Calculated properties

compound, space group, method, remark, density of states within about 0.2 eV of the Fermi level [states/eV per atom], mean Fermi velocity [10⁵ m/s], spin polarisation near the Fermi level [%], largest spin moment on one atom [μB]
MnPtCoPd, P4mm, LDA (VWN), not the ground state, 1.030, 2.814, -54.16, 3.548